We ran SevenNet-0 (machine-learned potential) on Ba1 Hf1 O6 Pb1 Sn1 in I-4, #82 (remark: doubtful: the cell and its end members may not have kept one structure) and found that its energy of mixing ΔE_mix (reference states: BaPbHf2O6 and BaPbSn2O6, both in space group I-42m) is -14.17 meV per atom.